Computed values

According to DFT (LDA), a film, in (100) orientation, of Ag1 Cd1 Li2 (approximately 11 Å thick, {110} in cubic notation) (remark: doubtful) has a density of states within about 0.2 eV of the Fermi level of 0.399 states/eV per atom. According to DFT-PBE, a neutral O self-interstitial in Ba2 O6 Pb1 Ti1 (Cm) (30-atom simulation cell, with respect to the elemental phases) has a defect formation energy of 1.02 eV. At the EAM (force field) level, Fe2 Pd1 Pt1 (I4/mmm) shows a shear modulus (Hill average) of 55.78 GPa, a Young's modulus (Hill average) of 152.8 GPa, an elastic constant C11 of 256.6 GPa, an elastic constant C12 of 172.2 GPa, an elastic constant C13 of 179.1 GPa and an elastic constant C33 of 201.4 GPa. According to DFT-r2SCAN, C2 Hf1 Zr1 (P4/mmm) has a volume of 12.8 Å³/atom. According to PET-OMat-S (machine-learned potential), an Al-on-Ge substitution (next to 1 Ge and 3 Si) in Ge2 Si5 Sn1 (P3m1) (1 in every 8 substituted) has a substitution energy of 0.18 eV. At the DFT-PBE level, an In-on-Si substitution in C2 Ge1 Si1 (R3m) (1 in every 7 substituted) shows a lattice constant a of 3.196 Å, a lattice constant c of 16.50 Å, a mean distance from the doped site to its 3 nearest neighbours of 2.208 Å and a change in volume per atom of 3.030 %. At the DFT-PBE level, the (11-20) surface of PbSnSSe (P3m1) (4.1 Å film) (remark: doubtful: it includes the strain energy of another functional's geometry) shows a surface energy of 0.15 J/m2. According to HSE03, Pb1 Se2 Zn1 (R3m) has a calculated band gap of 0.91 eV. According to r2SCAN+SOC, a neutral P monovacancy (site 3 of 3) in As3 Ga2 In4 P3 (Cm) (36-atom simulation cell, with respect to the elemental phases) (remark: doubtful: it includes the strain energy of another functional's geometry) has a defect formation energy of 2.74 eV. At the DFT-r2SCAN level, a neutral Pd monovacancy (next to 2 Li and 10 Pd) in Li1 Pd7 (Fm3̄m) (calculated in a cell of 32 atoms) (remark: doubtful) shows a density of states within about 0.4 eV of the Fermi level of 1.098 states/eV per atom. According to DFT-PBE, Na2 O1 Se1 (P4/mmm) has a lattice constant a of 2.916 Å, a lattice constant c of 7.789 Å, a density of 3.534 g/cm³, a mean distance to the nearest neighbour of 2.551 Å and a shortest distance between two atoms of 2.429 Å. At the LDA (VWN) level, W3Mo2Si10 (C2/m) shows a density of states within about 0.4 eV of the Fermi level of 0.129 states/eV per atom. According to DFT-PBEsol, a N-on-O substitution (next to 2 Al and 2 In) in Al1 In1 O3 (R32) (16.7% N-doped) has a lattice constant a of 5.220 Å, a lattice constant c of 13.57 Å, a mean distance from the doped site to its 4 nearest neighbours of 2.062 Å and a change in volume per atom of 1.701 %. According to HSE06@PBE, the (010) surface of Si2N2O (Cmc21) (8.3 Å film) has a calculated band gap of 4.50 eV. At the DFT-PBEsol level, Al1 In2 Sb3 (I4̄m2) shows a calculated smallest direct gap of 0.191 eV. At the PBE0@PBE level, the (010) face of Al1 As3 Ga2 (Imm2) (18.3 Å thick film) shows a calculated band gap of 2.27 eV.